Computed values

formula, symmetry, system, theory, remark, result
Nb4Ru5Ir, P-1, "neutral Nb vacancy (9-fold site), 30-atom cell", BEEF-vdW, -, electronic density of states near the Fermi level (within about 0.4 eV) 0.777 states/eV per atom
YSc₄AlN₆, C2/m, -, r²SCAN+D3(BJ), -, formation energy from the elements -1.97 eV per atom
Ge₂Si₅C₅Sn₂, R3m, "neutral antisite Ge on the Sn sublattice (site 1 of 2), 42-atom simulation cell, with respect to the elemental phases", HSE, doubtful: it includes the strain energy of another functional's geometry, formation enthalpy -0.81 eV
Ge₅Si₂, Cm, "neutral Si-site vacancy (site 2 of 4), supercell of 42 atoms, under germanium-rich conditions", r²SCAN+rVV10, doubtful: it includes the strain energy of another functional's geometry, formation enthalpy 3.01 eV
YAlSi, I4₁md, "neutral Y-site vacancy, 30-atom simulation cell, with respect to the elemental phases", r²SCAN+D3(BJ), doubtful: it includes the strain energy of another functional's geometry, formation enthalpy 3.76 eV
Rh₄InSn₆, I-42m, -, PET-MAD-S 1.6 (machine-learned potential), -, formation energy from the elements -0.40 eV per atom
UAu₂ (10-10) surface, P6/mmm, thickness t = 4.1 Å, GAM, not the ground state, work function 4.58 eV
HfPt₂Au, P4/mmm, -, HSE, doubtful: it includes the strain energy of another functional's geometry, formation energy from the elements -0.95 eV per atom
ordered Cd₀.₂₅Hg₀.₇₅S, Pmn2₁, "Bi substituting for Cd, 1 out of 4", r²SCAN+rVV10, doubtful: it includes the strain energy of another functional's geometry, ΔE_sub 2.04 eV
Pt₂CuAl (100) surface, I4/mmm, thickness t = 4.0 Å, HSE, doubtful, work function 5.08 eV
MgAl₂O₄ spinel, Fd-3m, "Lu substituting for Mg, 1 out of 8", r²SCAN, doubtful, ΔE_sub 2.85 eV
Hf₃SnSe₈, P2/m, "neutral O interstitial, 24-atom simulation cell, with respect to the elemental phases", r²SCAN+D3(BJ), -, formation enthalpy -1.72 eV
MnPt8, I4/mmm, "Ni substituting for Pt (next to 1 Mn and 11 Pt), 1 in 24", r²SCAN, doubtful, total magnetization of the cell 16.9 μB
Ga₇P₄As₃, Imm2, "Pb substituting for Ga (next to 3 As and 1 P), 1 out of 14", r²SCAN, -, calculated largest spacing between adjacent energy levels near the Fermi level 0.622 eV; calculated energy separation between the highest filled and lowest empty states 0.000 eV
MnAg2Au6Cu2, C2/m, -, r²SCAN, -, formation energy from the elements -0.08 eV per atom
Sc₄ZrN₅, Immm, -, HSE, doubtful: it includes the strain energy of another functional's geometry, formation energy from the elements -2.08 eV per atom